Calculated properties

compound & symmetry & functional & ΔE relative to the Fd-3m configuration [meV/atom] \\
\hline
TiW & Cmmm, No. 65 & RPA@r2SCAN & 32.56 \\